Calculated properties

Hf2TiZr3N4 [Cm] was studied in PW91, where its energy of formation equals -1.6 eV per atom.

Within PW91, orthorhombic Nb2AsP [Imm2] (remark: doubtful: it includes the strain energy of another functional's geometry) is found to have an energy of formation of -0.8 eV per atom.

Within PBE, rhombohedral Sr2Pt3O8 [R-3m] is found to have an energy of formation of -1.3 eV per atom.

Within PBEsol, fergusonite yttrium niobate [C2/c] is found to have an energy of formation of -3.3 eV per atom.

ZnHgSSe [P3m1] was studied in PBE+D3(BJ) (remark: doubtful: it includes the strain energy of another functional's geometry), where its energy of formation equals -0.4 eV per atom.

monoclinic BaSr2Ca3Hg4 [Pm] was studied in MACE-MPA-0 (machine-learned potential), where its energy of formation equals -0.4 eV per atom.

orthorhombic Zr2TiSnN4Cl4 [Fmm2] was studied in PET-OMat-S (machine-learned potential) (remark: doubtful: it includes the strain energy of another functional's geometry), where its energy of formation equals -1.4 eV per atom.

Within LDA, orthorhombic Ca2HfZrS6 [Pmc21] (remark: doubtful: it includes the strain energy of another functional's geometry) is found to have an energy of formation of -1.9 eV per atom.

Within SevenNet-l3i5 (machine-learned potential), rhombohedral La2YH6F3 [R-3m] is found to have an energy of formation of -1.7 eV per atom.

Within SevenNet-0 (machine-learned potential), rhombohedral InAlO3 [R32] is found to have an energy of formation of -2.2 eV per atom.

Within r2SCAN, beta-germanium nitride is found to have an energy of formation of -0.2 eV per atom. In the lab, Ge3N4 (phase not stated) shows a formation enthalpy of -65.27 kJ/mol (298 K).

A sheet of WMoSe4 [Pm] (1 layer) was studied in PBE+D3(BJ), where its energy of formation equals -0.5 eV per atom.

ScAg2Al [Fm-3m] was studied in PBEsol, where its energy of formation equals -0.4 eV per atom.

Within PBEsol, monoclinic Nb3W3C5 [Cm] is found to have an energy of formation of -0.3 eV per atom.

Zr2HfPbSi2O12 [C2] was studied in SevenNet-0 (machine-learned potential), where its energy of formation equals -2.6 eV per atom.

A freestanding sheet of monoclinic InGaSSe [Cm] (1-layer slab) was studied in r2SCAN+D3(BJ), where its energy of formation equals -0.7 eV per atom.

monoclinic barium disulfide [C2/c] was studied in PBE, where its energy of formation equals -1.5 eV per atom.

A freestanding sheet of trigonal In2SeS [P-3m1] (1-layer slab) was studied in LDA, where its energy of formation equals -0.5 eV per atom.

In3Al2As2Sb3 [Imm2] was studied in LDA (remark: doubtful: it includes the strain energy of another functional's geometry), where its energy of formation equals -0.2 eV per atom.

cubic Li2TaNbO6 [Fm-3m] was studied in PBEsol, where its energy of formation equals -2.6 eV per atom.

Within r2SCAN, Ta3Nb2CrN6 [P3] (remark: doubtful: it includes the strain energy of another functional's geometry) is found to have an energy of formation of -1.1 eV per atom.

monoclinic CdTiCl6 [C2] was studied in LAK (remark: doubtful: it includes the strain energy of another functional's geometry), where its energy of formation equals -1.7 eV per atom.

Within PBE, orthorhombic Ga4ScAl3P8 [Fmm2] (remark: doubtful: it includes the strain energy of another functional's geometry) is found to have an energy of formation of -0.5 eV per atom.

Within PET-OMat-S (machine-learned potential), a freestanding sheet of monoclinic NbWSe4 [Cm] (1-layer slab) (remark: doubtful: it includes the strain energy of another functional's geometry) is found to have an energy of formation of -0.7 eV per atom.

Within PET-OMat-S (machine-learned potential), orthorhombic YScAlN3 [Pmmm] is found to have an energy of formation of -1.5 eV per atom.

Within optB88-vdW, hexagonal HfReSi [P-62m] (remark: doubtful: it includes the strain energy of another functional's geometry) is found to have an energy of formation of -0.7 eV per atom.

Within PET-OMat-S (machine-learned potential), hexagonal VMnAlC [P-6m2] is found to have an energy of formation of -0.4 eV per atom.

orthorhombic Na4SbVAs4 [I222] was studied in PET-MAD-S 1.6 (machine-learned potential), where its energy of formation equals -0.4 eV per atom.

Within LDA, Ta2NbAsO10 [Amm2] is found to have an energy of formation of -2.6 eV per atom.

triclinic CuNiZn2S8 [P-1] was studied in revTPSS (remark: doubtful: it includes the strain energy of another functional's geometry), where its energy of formation equals -0.2 eV per atom.

tetragonal PbFBr [P4/nmm] was studied in PET-MAD-S 1.6 (machine-learned potential), where its energy of formation equals -1.9 eV per atom.

β-TaNO [P21/c] was studied in r2SCAN, where its energy of formation equals -2.2 eV per atom.